Calculated properties

- ScHfSb in I4/mmm: r2SCAN meta-GGA absorption cross section per particle volume (C_abs/V) for a small sphere immersed in water, 400 to 700 nm 16 μm²/μm³, absorption cross section per particle volume (C_abs/V) for a small sphere immersed in water, 700 to 1350 nm 7.4 μm²/μm³
- RbK2Rh3F12 in R-3m: r2SCAN meta-GGA mean atoms-in-molecules (AIM) basin volume for Rb 22.8 Å³, mean atoms-in-molecules (AIM) basin volume for K 22.8 Å³, mean atoms-in-molecules (AIM) basin volume for Rh 12.1 Å³, mean atoms-in-molecules (AIM) basin volume for F 14.9 Å³
- Ba3Ag2Ga9 in Immm: r2SCAN meta-GGA bandwidth of hyperbolic dispersion 0.00 eV, average imaginary part of the interband relative permittivity (800–2500 nm) 39
- La3GeSb in Cmcm: r2SCAN+rVV10 bulk elastic modulus 48 GPa
- Zr5Ti2In5 in C2/m: r2SCAN meta-GGA average net Bader charge per Zr atom 0.74 e, average net Bader charge per Ti atom 0.59 e, average net Bader charge per In atom -0.97 e
- Sr7Ru6O21 in R3: HSE06 hybrid DFT computed bandgap energy 0.00 eV
- Cs2PbBr3Cl in Immm: r2SCAN+rVV10 average volume per atom 42.0 Å³/atom
- KPuS2 in R-3m: HSE06 hybrid DFT computed minimum vertical gap between the valence and conduction bands 2.32 eV
- CaPtSn2 in Cmcm, 119Sn Mössbauer spectrum: r2SCAN meta-GGA isomeric shift of Sn referred to CaSnO3 or SnO2 2.04 mm/s, quadrupolar splitting for Sn -1.04 mm/s, EFG tensor eigenvalue Vzz for Sn 12.0 ×10²¹ V/m², (Vxx − Vyy)/Vzz at the Sn site 0.53
- La2Pd6Si in R-3m: r2SCAN meta-GGA interband part of Im ε(ω) at a photon energy of 0.5 eV 58, interband part of Im ε(ω) at a photon energy of 0.75 eV 31, interband part of Im ε(ω) at a photon energy of 1 eV 21, interband part of Im ε(ω) at a photon energy of 1.25 eV 16, interband part of Im ε(ω) at a photon energy of 1.5 eV 15, interband part of Im ε(ω) at a photon energy of 2 eV 16
- PtSeCl in P42/mmc: r2SCAN meta-GGA interband part of Im ε(ω) at a photon energy of 3 eV 6.3, interband part of Im ε(ω) at a photon energy of 5 eV 4.6
- Ti5Ni4Ru in P4/mmm: r2SCAN meta-GGA Ti-3d N(EF) per eV per Ti atom 1.31, Ni-3d N(EF) per eV per Ni atom 0.69, Ru-4d N(EF) per eV per Ru atom 0.25